At the vdW-DF2 level, Ru₁₆IrCo (C2/m) (remark: doubtful: it includes the strain energy of another functional's geometry) shows an energy of mixing from IrRu8 and CoRu8 in the I4/mmm structure of 0.850 meV/atom.